Computed values

Compound	Space group	Theory	abs(C_Q) for Au [MHz]	Highest zero-field quadrupole resonance frequency of the Au nuclei [MHz]
La2AuGa7	P-4m2	r²SCAN	239	119
tetragonal AuCu3Ba2Sb4	P-4m2	r²SCAN	30.5	15.3